{"formula": "interstitial Co impurity in hydrogenated silicon carbonitride dielectric (amorphous SiCN:H, [H] = 21 at.%)", "case": "q = +1, average of the lowest-energy sites of the cells", "xc": "r²SCAN", "remark": "this method missed its lab check; the glass is a bond-switching model; the guest binds to a flaw of the glass in some cells", "nearest-neighbor distance of Co [Å]": 1.89}